Computed values

## Pnma NiGe(101) on R-3m CdCl2(0001)
r2SCAN+rVV10 results
remark: this method failed a lab check: work of separation
work of separation: 0.239 J m⁻²